crystal & space group & functional & result \\
\hline
Fe6IrSi & R-3m & HSE06 hybrid DFT & total magnetic moment per atom 2.38 μB per atom \\
Ba2Ti2SnO8 & C2/m & r2SCAN meta-GGA & theoretical bandgap 3.07 eV \\